Within SG4, the (010) surface of Zr3TiO8 [Cmmm] (10.2 Å film) is found to have an electron affinity of 4.84 eV.

Within r²SCAN, the (110) surface of Ba3Au [Cmcm] (4.2 Å film) is found to have a vacuum work function of 2.33 eV.

tetragonal Al2SiSe [I-42d] was studied in HSE, where its unit cell dimension a equals 5.695 angstrom, its c lattice constant equals 11.52 angstrom, its crystallographic density Dx equals 2.864 g/cc, its mean distance to the closest neighbouring atom equals 2.444 angstrom and its Si–neighbour distance averaged over the 4 closest atoms equals 2.412 angstrom.

Within r²SCAN, tetragonal VPd2Cu [P4/mmm] is found to have a DOS within ~0.2 eV of EF of 0.864 states/eV per atom.

rhombohedral Al2Te3 [R-3] was studied in GGA-PBEsol, where its mean atomic volume equals 26.6 Å3/atom.

The (100) face of orthorhombic Ca2Pb [Pnma] (7.4 Å slab) was studied in GGA-PBEsol, where its γ_surf equals 0.70 J/m^2.

Within rev-vdW-DF2, monoclinic SnMoPtSe6 [Cm] is found to have a DOS within ~0.4 eV of EF of 0.483 states/eV per atom.

A tantalum dopant on an yttrium site (Ta_Y) in tetragonal Y2RuAgC [P4/mmm] (1 of 12 replaced) was studied in optB88-vdW (remark: doubtful: it includes the strain energy of another functional's geometry), where its substitution energy equals 1.87 eV.